We ran r²SCAN on CdSn4S5 in I4 (remark: doubtful: this method may have relaxed the cell to another structure than the given one; without LO-TO splitting) and found that its highest phonon wavenumber at q = 0 (without LO–TO splitting) is 236 1/cm.

When RbAgZrF6 in P312 is calculated with SCAN, the theoretical bandgap energy is 3.7 eV.

We ran r²SCAN on AlGa7N8 in P3m1 and found that its maximum phonon frequency at Γ (simulation cell) is 718.8 1/cm and its formation energy referenced to the P63mc phases of AlN and GaN is 1.770 meV atom⁻¹.

When LuNbO4 (lutetium niobate) in P2/c is calculated with HSE06, the theoretical bandgap energy is 5.0 eV.

We ran vdW-DF3-opt2 on In2AlSb3 in Imm2 and found that its volume is 33 Å³/atom.

When GeZr4S3Se7 in P3m1 (on the lattice of HfZr4S3Se7) is calculated with r2SCAN+D3(BJ), the mean nearest-neighbour distance is 2.623 Å and the average distance from the Ge site to its 6 nearest neighbors is 2.605 Å.

When Mo3WO8 in Pm-3m is calculated with HSE06, the Debye temperature from elastic constants is 709.8 K.

We ran GGA-PBEsol on Eu2Ag6AlGa3 in P-6m2 and found that its mass density is 8.387 g cm⁻³, its mean nearest-neighbour distance is 2.771 Å, its lattice parameter a is 5.655 Å, its unit cell dimension c is 8.487 Å and its average distance from the Eu site to its 18 nearest neighbors is 3.445 Å.